Formula	Symmetry	System	Method	Result
Fe5Pt4Ni	Pmmm	-	PET-OMat-S (machine-learned potential)	min. optical phonon freq. at Γ (imag. as negative) 48.04 cm⁻¹
Ni4AuAl3	P4/mmm	Pb_{Al} center (site 1 of 3), substitution level 1/12	DFT (r2SCAN)	substitutional energy 3.30 eV
Co5Pd3	I4/mmm	Zn_{Co} center (next to 8 Co and 4 Pd), substitution level 1/20	DFT-PBEsol	substitutional energy -0.63 eV
potassium hexachloromanganate(IV)	Fm-3m	-	DFT (r2SCAN)	magnetic moment per atom 0.33 μ_B/atom
LaPt5Sb	P-1	neutral Sb_{Pt} center (site 1 of 5), 42-atom supercell, referenced to the pure elements	DFT (r2SCAN)	formation energy E_f 0.00 eV
V2MoSe6	C2/m	sheet, 2 layers	DFT (r2SCAN)	work function φ 5.32 eV
V6RhGa	Pm-3	-	HSEsol	density of states N(E) averaged over approximately E_F ± 0.4 eV 0.669 states/eV per atom
(11-20) MgHgZn2S4 surface	R3m	7.8 Å slab	PET-OMat-S (machine-learned potential)	surface energy γ 0.30 J/m^2
(001) Cd2CuP2O8 surface	P-1	6.5 Å slab	DFT (LDA)	theoretical VBM–CBM gap 0.00 eV
In2SnMoO8	Cmmm	-	hybrid DFT (HSE06)	theoretical smallest valence-to-conduction band gap at the same k-point 2.622 eV
lacunar spinel V4AlS8	F-43m	Br_{S} center (4-fold site), substitution level 1/16	DFT (r2SCAN)	density of states N(E) averaged over approximately E_F ± 0.4 eV 0.296 states/eV per atom; spin polarisation near the Fermi level 38.65 %; total magnetization of the cell 11.01 μB; largest local magnetic moment (spin contribution) 1.713 μB
MgSc4Ag5	P4/mmm	-	PET-OMat-S (machine-learned potential)	min. optical phonon freq. at Γ (imag. as negative) 43.83 cm⁻¹